Calculated properties

[DLPNO-CCSD(T)/CBS//B3LYP-D4 plus ωB97M-V/SMD solvation] conversion of HOCl and Ge(OH)(GeH3)3 to HCl and Ge(OH)(GeH3)2(OGeH3) in an aqueous medium, in pure water, 1 M undissociated molecules, continuum solvation only (remark: checked against only a few measurements): Gibbs free energy of reaction at 25 °C = -278.3 kJ mol⁻¹